Calculated properties

When hexagonal AgAuNi7PdSr2 in P-6m2 is calculated with BEEF-vdW (remark: doubtful: it includes the strain energy of another functional's geometry), the ΔH_mix relative to Sr2AgPdAu8 (P-6m2) and Sr2AgPdNi8 (P-6m2) is 16.53 meV atom⁻¹.